According to r2SCAN, CaLu2Au3 in P-3m1 has a calculated E_g of 0.00 eV.

According to HSE06, tetragonal lanthanum thorium oxide (La2Th2O7) in P-4m2 has a calculated E_g of 4.21 eV.

According to r2SCAN, tetragonal hafnium rhodium bismuth arsenide (Hf2Rh2BiAs) in P-4m2 has a calculated E_g of 0.53 eV.

At the HSEsol level, monoclinic BCuS3Zn in Cc shows a calculated E_g of 3.25 eV.

At the r²SCAN+rVV10 level, monoclinic PRuS in P2_1/c shows a calculated E_g of 0.70 eV.

According to r²SCAN+rVV10, Ti2OI2 in I4/mmm has a calculated E_g of 0.00 eV.

At the r2SCAN level, cubic calcium silver oxide (CaAg6O8) in Fm-3m shows a calculated E_g of 0.00 eV.

According to GW (G₀W₀@r²SCAN), tetragonal BeO8SiV2 in P-4 (start: r²SCAN) has a calculated E_g of 6.12 eV.

At the r2SCAN level, tetragonal lithium aluminum chromium nitride (Li3AlCrN4) in P-42m shows a calculated E_g of 0.76 eV.

At the GW (G₀W₀@r²SCAN) level, trigonal Ba4La2SiTe5 in P-3m1 (start: r²SCAN) shows a calculated E_g of 0.70 eV.

In experiments on CuO2Sr (phase not stated), the optical gap is 1.8 eV. According to r2SCAN, tetragonal CuO2Sr has a calculated E_g of 0.10 eV.

At the PBE0 level, rutile PdF2 in P42/mnm shows a calculated E_g of 4.00 eV.

At the GW (G₀W₀@r²SCAN) level, orthorhombic lanthanum lutetium telluride (LaLuTe3) in Cmcm (start: r²SCAN) shows a calculated E_g of 1.07 eV.

According to HSE06, monoclinic Ca3MgO8Si2 in C2/c has a calculated E_g of 6.73 eV.

At the HSE06 level, tetragonal Ba3F4Te in P4/mmm shows a calculated E_g of 3.34 eV.

According to r²SCAN+U, tetragonal cesium manganese palladium fluoride (Cs4Mn2PdF12) in I4_1/amd has a calculated E_g of 1.76 eV.